Computed values

Within PET-OMat-S+D3(BJ) (machine-learned potential), Hf2Sn3S5Se5 (P3m1) is found to have a volume per atom of 23.8 Å3/atom.
δ′-LiAl3 (Pm-3m) was studied in r²SCAN, where its volume per atom equals 16.0 Å3/atom.
Within GGA-PBEsol, YSc3Pt4Bi4 (P-43m) is found to have a volume per atom of 22.9 Å3/atom.
PtPdNi2Si4 (Pm) was studied in MACE-MPA-0 (machine-learned potential), where its volume per atom equals 13.5 Å3/atom.
Within GGA-PBE, AlB3P4 (P-43m) is found to have a volume per atom of 13.9 Å3/atom.
Within GGA-PBE, ordered In0.5Ga0.5AlO3 (Cm) is found to have a volume per atom of 11.2 Å3/atom.
TiTaAl4 (Amm2) was studied in GGA-PBE, where its volume per atom equals 16.1 Å3/atom.
Bi3SbTe6 (Pm) was studied in PBE+D3, where its volume per atom equals 34.7 Å3/atom.